Q: What does PBEsol give for the (112̄0) surface plane of rhombohedral rubidium hydrosulfide (RbHS) (R3m) (12.9 Å thick) (remark: doubtful: this method may have relaxed the cell to another structure than the given one)?
A: The theoretical bandgap energy is 3.0 eV.

Q: What does rVV10 give for a two-dimensional structure of trigonal PtSnMoS₆ (P312) (1 monolayer)?
A: The theoretical bandgap energy is 0.6 eV.

Task: estimate the PBEsol result for Li substituting for W in WAl5 (P6322) (1 in 8).
Answer: density of electronic states g(E) within roughly 0.4 eV on either side of the Fermi level 0.248 states/eV per atom

Q: What does HSE06 give for the neutral Mo vacancy (next to 5 Al and 9 Mo) in tetragonal Mo₄Al₃ (I4/mmm) (35-atom cell, Al-rich growth conditions) (remark: doubtful: it includes the strain energy of another functional's geometry)?
A: The defect formation energy is 2.0 eV.

Task: estimate the PBEsol result for the (100) surface plane of tetragonal zinc silicate (Zn₂SiO₄) (I4̄2m) (11.8 Å thick).
Answer: surface energy σ 0.9 J m-2

Task: estimate the r2SCAN result for the (110) surface of Y5PdAl4 (P4/mmm) (7.5 Å film).
Answer: surface energy σ 1.2 J m-2

Q: What does vdW-DF2 give for Pb on the Bi site (8-fold site) in hexagonal MgLa₃Bi₅ (P6₃/mcm) (1 out of 20)?
A: The density of electronic states g(E) within roughly 0.4 eV on either side of the Fermi level is 0.611 states/eV per atom.

Q: What does r2SCAN give for neutral Zn on the Cd site in tetragonal MgCdZn₂O₄ (I4̄2m) (32-atom supercell, elemental reference states)?
A: The defect formation energy is -0.9 eV.

Task: estimate the r2SCAN result for hexagonal ordered CaMg₀.₅Zn₁.₅ (P6₃/mmc).
Answer: density of electronic states g(E) within roughly 0.4 eV on either side of the Fermi level 0.505 states/eV per atom

Q: What does HSEsol+SOC give for tetragonal scheelite bismuth vanadate?
A: The theoretical bandgap energy is 3.1 eV.

Task: estimate the HSE06 result for rhombohedral Pt₇Ag₆ (R3̄m) (remark: doubtful).
Answer: density of electronic states g(E) within roughly 0.4 eV on either side of the Fermi level 0.359 states/eV per atom

Q: What does LDA give for a neutral Te-on-Ti antisite in TlCuTiTe3 (P-1) (36-atom cell)?
A: The theoretical electronic gap between occupied and empty levels is 0.031 eV.

Q: What does PET-OMat-S (machine-learned potential) give for P substituting for N in La2PtN2 (I4/mmm) (1 in 10)?
A: The energy of substitution is 0.9 eV.

Q: What does r²SCAN+D3(BJ)-ATM give for the (110) surface of TiVRhGa (F-43m) (6.5 Å film)?
A: The work function φ is 4.4 eV.

Task: estimate the PBEsol result for Ge on the Ni site in tetragonal FeNi₂S₄ (I4₁/amd) (1 out of 8).
Answer: density of electronic states g(E) within roughly 0.4 eV on either side of the Fermi level 0.564 states/eV per atom

Q: What does HSE06 give for the (101) surface plane of tetragonal K₂MnCl₄Br₂ (I4/mmm) (5.7 Å thick)?
A: The largest local spin magnetic moment μ_spin is 3.339 μB.

Task: estimate the r²SCAN+SOC result for neutral Rh on the Au site in tetragonal SrRhAuGa₂ (P4/nmm) (30-atom supercell, elemental reference states) (remark: doubtful: it includes the strain energy of another functional's geometry).
Answer: defect formation energy 0.0 eV

Task: estimate the rev-vdW-DF2 result for tetragonal La₈Ge₅Bi (I4̄).
Answer: density of electronic states g(E) within roughly 0.4 eV on either side of the Fermi level 0.675 states/eV per atom

Task: estimate the r2SCAN result for monoclinic CdSnO₂ (P2₁/m).
Answer: atomic volume 16 Å³/atom

Q: What does PBEsol give for Co on the Fe site in cubic Nb₆FeSn (Pm3̄) (1 out of 4)?
A: The lattice parameter along the a axis is 5.143 Å, the mean dopant–neighbour distance over the 12 closest atoms is 2.855 Å and the change in cell volume per atom is 0.156 %.

Task: estimate the HSE06 result for Mg on the Pd site in kotulskite (palladium monotelluride) (1 out of 16).
Answer: energy of substitution -0.6 eV

Task: estimate the LDA result for the (100) surface plane of K2NiF4-type dicalcium silicate (5.3 Å thick).
Answer: EA 1.6 eV

Q: What does r²SCAN0 give for a neutral P-on-Mg antisite in MgAgP (F-43m) (24-atom cell) (remark: doubtful)?
A: The net spin magnetization integrated over the cell is 0.000 μB and the largest local spin magnetic moment μ_spin is 0.000 μB.

Q: What does PBEsol give for the neutral Fe vacancy in trigonal FeNiAs (P31m) (27-atom supercell, elemental reference states) (remark: not the ground state)?
A: The defect formation energy is -0.2 eV.

Task: estimate the HSEsol result for monoclinic Ag₄Si₂TeSe₅ (Cm).
Answer: theoretical bandgap energy 0.7 eV

Task: estimate the MGGAC result for tetragonal Mg₂PtSn (P4/mmm).
Answer: density of electronic states g(E) within roughly 0.4 eV on either side of the Fermi level 0.330 states/eV per atom

Q: What does PET-OMat-S (machine-learned potential) give for tetragonal SrAu₂ZnGa (I4̄m2)?
A: The ΔEf is -0.6 eV per atom.

Task: estimate the PBEsol result for monoclinic Sr₂Sn₂SeS₃ (Cm).
Answer: atomic volume 26 Å³/atom

Q: What does r2SCAN give for tetragonal La₂AgCu (P4/mmm)?
A: The density of electronic states g(E) within roughly 0.2 eV on either side of the Fermi level is 0.910 states/eV per atom and the Fermi-surface average of vF is 4.151 10⁵ m/s.

Task: estimate the r²SCAN+rVV10 result for Cu substituting for Ag in Hf4CoAg (P4/mmm) (1 in 4).
Answer: density of electronic states g(E) within roughly 0.4 eV on either side of the Fermi level 0.630 states/eV per atom, spin polarization near EF -3.22 %, net spin magnetization integrated over the cell 4.166 μB and largest local spin magnetic moment μ_spin 1.384 μB

Q: What does HSE06 give for a neutral Y vacancy (site 1 of 2) in LaY4Al5 (P4/mmm) (40-atom cell, from the pure elements) (remark: doubtful: it includes the strain energy of another functional's geometry)?
A: The defect formation energy is 1.8 eV.

Q: What does HSE06 give for the neutral Zr vacancy (site 2 of 2) in orthorhombic ordered Zr₁.₅Ti₁.₅Au (Pmm2) (32-atom supercell, elemental reference states) (remark: doubtful: it includes the strain energy of another functional's geometry)?
A: The defect formation energy is 2.0 eV.